First-principles data

We ran r2SCAN meta-GGA on Ba2Ag6In (space group P-3m1) and found that its formation enthalpy is -0.21 eV per atom.